Within DFT-r2SCAN, a Se substitutional (Se_C) in carbon in Fd-3m, no. 227 is found to have a Se–C nearest-neighbour bond length for charge +2 of 1.76 Å, an off-center displacement of Se (charge state +2) of 0.01 Å, a Se–C nearest-neighbour bond length for charge +1 of 1.77 Å, an off-center displacement of Se (charge state +1) of 0.12 Å, a Se–C nearest-neighbour bond length for charge 0 of 1.79 Å and an off-center displacement of Se (charge state 0) of 0.20 Å.